Simulation summary

formula & space group & system & theory & remark & result \\
\hline
BInMnO$_{5}$ & P3 & - & r2SCAN+U & - & energy of formation -2.14 eV per atom \\
CdFe$_{2}$Te$_{4}$ (cadmium iron telluride) & I$\bar{4}$ & - & r2SCAN+rVV10 & - & shear modulus 12 GPa; Young's modulus 31 GPa \\
BiCd$_{2}$GeNaSr & P$\bar{3}$m1 & - & r2SCAN+rVV10 & - & bulk modulus 41 GPa \\
Mo-Ir-Al compound MoIrAl$_{3}$ & Fm$\bar{3}$m & - & DFT (r2SCAN) & the magnetic order is undecided & net moment 0.23 μB per atom \\
Mg2VSe4F & P21/m & - & r2SCAN+rVV10 & - & density 4.63 g/cm³; energy above competing phases 121 meV/atom; cohesive energy 4.02 eV/atom; states at Fermi level 0.04 per eV per atom \\
ScAsS & Pnma & - & DFT (r2SCAN) & - & net moment 0.00 μB per atom \\
Sc$_{4}$MnCo$_{6}$Si (scandium manganese cobalt silicide) & P$\bar{3}$m1 & (10$\bar{1}$0) surface & r2SCAN+rVV10 & - & work function 3.56 eV \\
Mo$_{3}$Co$_{2}$C (molybdenum cobalt carbide) & P4$_{1}$32 & - & DFT (r2SCAN) & - & lead of the best altermagnetic order over the best other -17.0 meV per magnetic atom \\